Relaxed structures from a DFT study of atomic I adsorbed on Si-terminated NbSi2(10-12) precovered with 11.7 O per nm²

They can include metastable forms and reference structures, such as a clean host or a free molecule. Learned potentials proposed many of the starting structures, and made any amorphous part.

A slab (INb27O18Si60), relaxed in rev-vdW-DF2 with the first 45 atoms held:
106
Lattice="14.3393 0 0 -4.658 10.7008 0 0 0 25" pbc="T T F"
Si 10.837 1.617 6
Si 6.56 2.243 6.037
Si -0.275 5.184 6
Si 9.787 5.81 6.037
Si 2.952 8.751 6
Si -1.325 9.377 6.037
Si 13.782 0.504 6.487
Si 2.67 4.071 6.487
Si 5.897 7.638 6.487
Nb 8.364 0.541 6.881
Si 4.105 1.081 6.863
Nb 11.592 4.108 6.881
Si 7.332 4.648 6.863
Nb 0.479 7.674 6.881
Si 10.559 8.215 6.863
Nb 0.284 2.986 7.313
Nb 3.511 6.553 7.313
Nb 6.738 10.12 7.313
Nb 1.702 0.082 7.744
Nb 4.929 3.648 7.744
Nb 8.156 7.215 7.744
Si 9.119 3.031 7.763
Si -1.993 6.598 7.763
Si 1.234 10.165 7.763
Si 12.238 1.901 8.138
Si 1.126 5.468 8.138
Si 4.353 9.035 8.138
Si 6.803 2.023 8.588
Si 2.526 2.649 8.626
Si 10.03 5.59 8.588
Si 5.753 6.216 8.626
Si -1.082 9.157 8.588
Si 8.981 9.783 8.626
Si 9.748 0.911 9.076
Si -1.364 4.478 9.076
Si 1.863 8.045 9.076
Nb 4.331 0.947 9.47
Si 0.071 1.487 9.451
Nb 7.558 4.514 9.47
Si 3.298 5.054 9.451
Nb 10.785 8.081 9.47
Si 6.525 8.621 9.451
Nb 10.589 3.393 9.901
Nb -0.523 6.96 9.901
Nb 2.704 10.526 9.901
Nb 11.98 0.477 10.347
Si 5.051 3.423 10.305
Nb 0.867 4.041 10.348
Si 8.278 6.984 10.3
Nb 4.097 7.608 10.341
Si -2.835 10.56 10.302
Si 8.278 2.291 10.7
Si 11.493 5.854 10.712
Si 0.39 9.425 10.706
Si 2.764 2.455 11.27
Si 5.99 6.018 11.264
Si 9.216 9.593 11.27
Si 12.808 2.991 11.376
Si 1.712 6.559 11.371
Si 4.938 10.118 11.374
Si 5.781 1.249 11.537
Si -2.107 8.384 11.541
Si 8.958 4.851 11.566
Nb 0.334 1.27 12.046
Nb 3.563 4.835 12.048
Nb 6.797 8.398 12.045
Si 10.401 2.067 12.106
Si -0.672 5.62 12.092
Si 2.539 9.172 12.085
Nb 3.383 0.163 12.338
Nb 6.606 3.732 12.339
Nb 9.833 7.304 12.331
Nb 7.973 1.002 12.957
Nb 11.157 4.571 12.982
Nb 0.091 8.133 12.965
O 1.656 0.193 13.515
O 4.895 3.751 13.519
O 8.124 7.308 13.513
Si 3.972 2.394 13.756
O 0.371 2.847 13.842
O 3.634 6.391 13.836
Si -3.909 9.531 13.764
O 6.829 9.973 13.848
Si 12.882 0.221 13.932
Si 13.031 2.836 13.933
O 7.765 2.865 13.912
Si 1.775 3.786 13.932
Si 7.355 5.875 13.864
Si 1.955 6.391 13.943
Si 5.057 7.317 13.921
Si 5.151 9.933 13.947
Si 5.537 0.569 13.974
O 10.902 6.402 13.995
Si -2.358 7.694 13.977
O -0.185 9.967 13.985
Si 8.856 4.053 14.424
O 12.381 4.186 14.543
O 1.294 7.737 14.544
O 9.133 0.567 14.558
O 12.532 1.556 14.846
O 2.769 2.765 14.814
O 6.052 6.296 14.79
O 9.225 9.909 14.816
O 1.438 5.117 14.856
O 4.682 8.639 14.852
I 9.265 3.619 16.825

A slab (INb27O18Si60), relaxed in rev-vdW-DF2 with the first 45 atoms held:
106
Lattice="14.3393 0 0 -4.658 10.7008 0 0 0 25" pbc="T T F"
Si 10.837 1.617 6
Si 6.56 2.243 6.037
Si -0.275 5.184 6
Si 9.787 5.81 6.037
Si 2.952 8.751 6
Si -1.325 9.377 6.037
Si 13.782 0.504 6.487
Si 2.67 4.071 6.487
Si 5.897 7.638 6.487
Nb 8.364 0.541 6.881
Si 4.105 1.081 6.863
Nb 11.592 4.108 6.881
Si 7.332 4.648 6.863
Nb 0.479 7.674 6.881
Si 10.559 8.215 6.863
Nb 0.284 2.986 7.313
Nb 3.511 6.553 7.313
Nb 6.738 10.12 7.313
Nb 1.702 0.082 7.744
Nb 4.929 3.648 7.744
Nb 8.156 7.215 7.744
Si 9.119 3.031 7.763
Si -1.993 6.598 7.763
Si 1.234 10.165 7.763
Si 12.238 1.901 8.138
Si 1.126 5.468 8.138
Si 4.353 9.035 8.138
Si 6.803 2.023 8.588
Si 2.526 2.649 8.626
Si 10.03 5.59 8.588
Si 5.753 6.216 8.626
Si -1.082 9.157 8.588
Si 8.981 9.783 8.626
Si 9.748 0.911 9.076
Si -1.364 4.478 9.076
Si 1.863 8.045 9.076
Nb 4.331 0.947 9.47
Si 0.071 1.487 9.451
Nb 7.558 4.514 9.47
Si 3.298 5.054 9.451
Nb 10.785 8.081 9.47
Si 6.525 8.621 9.451
Nb 10.589 3.393 9.901
Nb -0.523 6.96 9.901
Nb 2.704 10.526 9.901
Nb 11.98 0.478 10.347
Si 5.051 3.423 10.304
Nb 0.867 4.041 10.349
Si 8.278 6.983 10.3
Nb 4.097 7.608 10.341
Si -2.835 10.56 10.302
Si 8.278 2.291 10.699
Si 11.493 5.854 10.712
Si 0.39 9.425 10.705
Si 2.764 2.455 11.27
Si 5.99 6.018 11.264
Si 9.216 9.592 11.27
Si 12.808 2.991 11.376
Si 1.713 6.56 11.37
Si 4.938 10.118 11.374
Si 5.781 1.249 11.537
Si -2.108 8.384 11.541
Si 8.957 4.851 11.566
Nb 0.334 1.27 12.046
Nb 3.563 4.835 12.048
Nb 6.799 8.398 12.046
Si 10.402 2.067 12.106
Si -0.669 5.619 12.093
Si 2.54 9.172 12.087
Nb 3.383 0.163 12.337
Nb 6.605 3.732 12.338
Nb 9.833 7.303 12.331
Nb 7.973 1.002 12.956
Nb 11.157 4.572 12.982
Nb 0.09 8.133 12.963
O 1.656 0.194 13.515
O 4.895 3.751 13.518
O 8.124 7.308 13.513
Si 3.971 2.393 13.755
O 0.371 2.846 13.843
O 3.634 6.39 13.837
Si -3.91 9.531 13.763
O 6.829 9.973 13.848
Si 12.882 0.221 13.931
Si 13.03 2.837 13.933
O 7.765 2.866 13.911
Si 1.775 3.785 13.932
Si 7.356 5.875 13.865
Si 1.955 6.391 13.942
Si 5.058 7.316 13.92
Si 5.15 9.933 13.946
Si 5.537 0.568 13.974
O 10.902 6.402 13.995
Si -2.358 7.694 13.977
O -0.185 9.966 13.985
Si 8.856 4.052 14.423
O 12.381 4.186 14.543
O 1.292 7.736 14.545
O 9.131 0.566 14.557
O 12.531 1.556 14.845
O 2.77 2.764 14.815
O 6.053 6.295 14.79
O 9.225 9.908 14.817
O 1.438 5.117 14.855
O 4.682 8.639 14.852
I 9.271 3.61 16.821

A slab (INb27O18Si60), relaxed in rev-vdW-DF2 with the first 45 atoms held:
106
Lattice="14.3393 0 0 -4.658 10.7008 0 0 0 25" pbc="T T F"
Si 10.837 1.617 6
Si 6.56 2.243 6.037
Si -0.275 5.184 6
Si 9.787 5.81 6.037
Si 2.952 8.751 6
Si -1.325 9.377 6.037
Si 13.782 0.504 6.487
Si 2.67 4.071 6.487
Si 5.897 7.638 6.487
Nb 8.364 0.541 6.881
Si 4.105 1.081 6.863
Nb 11.592 4.108 6.881
Si 7.332 4.648 6.863
Nb 0.479 7.674 6.881
Si 10.559 8.215 6.863
Nb 0.284 2.986 7.313
Nb 3.511 6.553 7.313
Nb 6.738 10.12 7.313
Nb 1.702 0.082 7.744
Nb 4.929 3.648 7.744
Nb 8.156 7.215 7.744
Si 9.119 3.031 7.763
Si -1.993 6.598 7.763
Si 1.234 10.165 7.763
Si 12.238 1.901 8.138
Si 1.126 5.468 8.138
Si 4.353 9.035 8.138
Si 6.803 2.023 8.588
Si 2.526 2.649 8.626
Si 10.03 5.59 8.588
Si 5.753 6.216 8.626
Si -1.082 9.157 8.588
Si 8.981 9.783 8.626
Si 9.748 0.911 9.076
Si -1.364 4.478 9.076
Si 1.863 8.045 9.076
Nb 4.331 0.947 9.47
Si 0.071 1.487 9.451
Nb 7.558 4.514 9.47
Si 3.298 5.054 9.451
Nb 10.785 8.081 9.47
Si 6.525 8.621 9.451
Nb 10.589 3.393 9.901
Nb -0.523 6.96 9.901
Nb 2.704 10.526 9.901
Si 5.047 3.436 10.303
Nb 0.853 4.033 10.318
Si 8.295 7.011 10.313
Nb 4.119 7.607 10.315
Si -2.85 10.568 10.303
Nb 11.968 0.481 10.351
Si 8.276 2.287 10.722
Si 11.503 5.871 10.703
Si 0.333 9.43 10.692
Si 2.726 2.479 11.247
Si 1.745 6.507 11.243
Si 5.984 6.023 11.296
Si 9.204 9.597 11.264
Si 12.807 2.993 11.363
Si 4.941 10.128 11.39
Si 5.761 1.267 11.545
Si 9.008 4.816 11.536
Si -2.085 8.423 11.619
Si 2.498 8.895 11.822
Nb 0.311 1.295 12.033
Si 10.415 2.049 12.104
Nb 3.561 4.825 12.073
Si -0.665 5.566 12.058
Nb 6.802 8.389 12.062
Nb 3.361 0.203 12.328
Nb 6.614 3.732 12.332
Nb 9.872 7.329 12.36
Nb 11.188 4.578 12.938
Nb 7.891 0.991 13.007
Nb 0.194 8.07 12.956
O 1.579 0.16 13.409
O 2.204 9.511 13.394
O 4.905 3.665 13.533
O 8.121 7.306 13.531
Si 5.502 0.098 13.725
Si 3.904 2.357 13.669
O 0.395 2.854 13.849
Si 7.186 5.957 13.759
Si 1.875 6.339 13.838
O 3.575 6.433 13.833
Si 12.905 0.244 13.933
O 7.751 2.798 13.933
Si 13.054 2.836 13.928
Si 8.777 4.145 13.947
Si 5.003 7.337 13.933
O 6.849 9.985 13.852
Si 1.793 3.789 13.988
O 11.069 6.4 13.965
Si -2.08 7.557 13.991
Si -3.848 9.471 13.954
Si 5.187 9.966 13.97
O 12.418 4.196 14.517
O 9.114 0.57 14.575
O 12.517 1.577 14.841
O 2.785 2.736 14.825
O 5.982 6.308 14.826
O 1.45 5.125 14.905
O 4.671 8.674 14.851
O 9.222 9.982 14.861
O -2.733 8.745 14.951
I 0.369 8.118 15.857

A slab (INb27O18Si60), relaxed in rev-vdW-DF2 with the first 45 atoms held:
106
Lattice="14.3393 0 0 -4.658 10.7008 0 0 0 25" pbc="T T F"
Si 10.837 1.617 6
Si 6.56 2.243 6.037
Si -0.275 5.184 6
Si 9.787 5.81 6.037
Si 2.952 8.751 6
Si -1.325 9.377 6.037
Si 13.782 0.504 6.487
Si 2.67 4.071 6.487
Si 5.897 7.638 6.487
Nb 8.364 0.541 6.881
Si 4.105 1.081 6.863
Nb 11.592 4.108 6.881
Si 7.332 4.648 6.863
Nb 0.479 7.674 6.881
Si 10.559 8.215 6.863
Nb 0.284 2.986 7.313
Nb 3.511 6.553 7.313
Nb 6.738 10.12 7.313
Nb 1.702 0.082 7.744
Nb 4.929 3.648 7.744
Nb 8.156 7.215 7.744
Si 9.119 3.031 7.763
Si -1.993 6.598 7.763
Si 1.234 10.165 7.763
Si 12.238 1.901 8.138
Si 1.126 5.468 8.138
Si 4.353 9.035 8.138
Si 6.803 2.023 8.588
Si 2.526 2.649 8.626
Si 10.03 5.59 8.588
Si 5.753 6.216 8.626
Si -1.082 9.157 8.588
Si 8.981 9.783 8.626
Si 9.748 0.911 9.076
Si -1.364 4.478 9.076
Si 1.863 8.045 9.076
Nb 4.331 0.947 9.47
Si 0.071 1.487 9.451
Nb 7.558 4.514 9.47
Si 3.298 5.054 9.451
Nb 10.785 8.081 9.47
Si 6.525 8.621 9.451
Nb 10.589 3.393 9.901
Nb -0.523 6.96 9.901
Nb 2.704 10.526 9.901
Nb 11.995 0.471 10.342
Si 5.055 3.444 10.315
Nb 0.853 4.049 10.339
Si 8.284 6.987 10.308
Nb 4.108 7.628 10.335
Si -2.841 10.563 10.31
Si 8.276 2.298 10.708
Si 11.47 5.856 10.739
Si 0.385 9.416 10.678
Si 1.733 6.549 11.199
Si 2.766 2.497 11.292
Si 5.982 6.032 11.261
Si 9.224 9.586 11.303
Si 12.815 3.001 11.361
Si 4.95 10.136 11.375
Si -2.084 8.408 11.543
Si 5.747 1.303 11.561
Si 8.948 4.868 11.552
Si 10.487 1.953 12.03
Nb 3.551 4.887 12.046
Nb 0.331 1.286 12.05
Si -0.773 5.623 12.078
Nb 6.803 8.4 12.055
Si 2.523 9.071 12.076
Nb 3.399 0.199 12.315
Nb 6.648 3.734 12.366
Nb 9.82 7.296 12.367
Nb 0.115 8.122 12.886
Nb 7.963 1.073 12.983
Nb 11.089 4.53 13.071
O 1.681 0.21 13.504
O 4.88 3.701 13.494
O 8.094 7.214 13.539
Si 1.84 6.418 13.736
Si 1.029 10.575 13.657
Si 3.963 2.359 13.77
O 0.434 2.873 13.805
Si 7.122 5.895 13.827
O 3.541 6.471 13.78
Si -3.847 9.535 13.8
Si 12.921 0.232 13.949
Si 13.101 2.83 13.927
Si 1.792 3.876 13.941
Si 4.949 7.41 13.865
Si -2.279 7.733 13.929
Si 5.171 10.034 13.932
O 6.85 9.998 13.879
O 10.979 6.438 13.973
O 7.481 2.741 14.085
O 4.596 0.978 14.464
O 9.754 4.077 14.462
O -1.827 4.213 14.495
O 9.164 0.668 14.564
O 2.781 2.853 14.798
O 1.405 5.226 14.832
O 5.892 6.4 14.797
O 4.593 8.746 14.784
O 9.261 9.907 14.826
O 12.602 1.573 14.873
Si 8.225 3.994 14.96
I 0.95 8.84 15.706

A slab (Nb27O18Si60), relaxed in rev-vdW-DF2 with the first 45 atoms held:
105
Lattice="14.3393 0 0 -4.658 10.7008 0 0 0 25" pbc="T T F"
Si 10.837 1.617 6
Si 6.56 2.243 6.037
Si -0.275 5.184 6
Si 9.787 5.81 6.037
Si 2.952 8.751 6
Si -1.325 9.377 6.037
Si 13.782 0.504 6.487
Si 2.67 4.071 6.487
Si 5.897 7.638 6.487
Nb 8.364 0.541 6.881
Si 4.105 1.081 6.863
Nb 11.592 4.108 6.881
Si 7.332 4.648 6.863
Nb 0.479 7.674 6.881
Si 10.559 8.215 6.863
Nb 0.284 2.986 7.313
Nb 3.511 6.553 7.313
Nb 6.738 10.12 7.313
Nb 1.702 0.082 7.744
Nb 4.929 3.648 7.744
Nb 8.156 7.215 7.744
Si 9.119 3.031 7.763
Si -1.993 6.598 7.763
Si 1.234 10.165 7.763
Si 12.238 1.901 8.138
Si 1.126 5.468 8.138
Si 4.353 9.035 8.138
Si 6.803 2.023 8.588
Si 2.526 2.649 8.626
Si 10.03 5.59 8.588
Si 5.753 6.216 8.626
Si -1.082 9.157 8.588
Si 8.981 9.783 8.626
Si 9.748 0.911 9.076
Si -1.364 4.478 9.076
Si 1.863 8.045 9.076
Nb 4.331 0.947 9.47
Si 0.071 1.487 9.451
Nb 7.558 4.514 9.47
Si 3.298 5.054 9.451
Nb 10.785 8.081 9.47
Si 6.525 8.621 9.451
Nb 10.589 3.393 9.901
Nb -0.523 6.96 9.901
Nb 2.704 10.526 9.901
Nb 11.994 0.472 10.35
Si 5.057 3.439 10.311
Si 8.285 6.986 10.315
Nb 4.11 7.623 10.348
Si -2.844 10.56 10.306
Nb 0.857 4.06 10.352
Si 8.267 2.296 10.71
Si 11.477 5.853 10.744
Si 0.38 9.43 10.683
Si 2.764 2.494 11.287
Si 5.982 6.024 11.262
Si 1.7 6.558 11.28
Si 9.218 9.576 11.301
Si 12.809 3.01 11.364
Si 4.945 10.138 11.365
Si -2.096 8.386 11.542
Si 5.734 1.26 11.595
Si 8.945 4.865 11.555
Nb 0.317 1.283 12.047
Si 10.451 1.966 12.034
Nb 3.552 4.874 12.041
Si -0.755 5.636 12.084
Nb 6.79 8.399 12.05
Si 2.528 9.09 12.078
Nb 3.367 0.194 12.309
Nb 6.631 3.725 12.366
Nb 9.829 7.287 12.379
Nb 0.098 8.134 12.857
Nb 7.957 1.042 12.976
Nb 11.094 4.534 13.076
O 1.663 0.188 13.493
O 4.861 3.69 13.485
O 8.083 7.213 13.543
Si 0.957 10.55 13.678
Si 3.969 2.334 13.816
O 0.427 2.867 13.797
Si 7.117 5.888 13.816
O 3.492 6.459 13.797
Si -3.885 9.523 13.788
Si 12.89 0.235 13.942
Si 13.097 2.836 13.927
Si 1.794 3.877 13.914
Si 4.912 7.386 13.857
Si 5.147 10.002 13.927
O 6.827 9.989 13.872
O 10.997 6.433 13.985
Si 1.785 6.599 14
Si -2.258 7.727 13.951
O 7.466 2.732 14.079
O 9.754 4.054 14.454
O -1.825 4.22 14.5
O 9.146 0.64 14.557
O 4.661 1.008 14.553
O 2.766 2.857 14.802
O 1.397 5.206 14.827
O 5.869 6.375 14.771
O 4.576 8.718 14.791
O 9.233 9.914 14.818
O 12.579 1.577 14.862
Si 8.219 3.985 14.936
